## cubic GaAs(100) covered by monoclinic Ir4Si5(001)
r2SCAN+rVV10 results
shortest distance across: 2.42 Å

## InAsSb (Sb content 75%)/InGaSb (In content 87.5%) heterojunction, (001) orientation, at the in-plane lattice constant of InAs0.25Sb0.75
HSE06 + spin-orbit coupling results
remark: a layer has next to no gap
electron barrier from the first layer into the second: 0.251 eV
hole barrier from the first layer into the second: -0.135 eV
computed first layer's gap: -0.051 eV
computed second layer's gap: 0.065 eV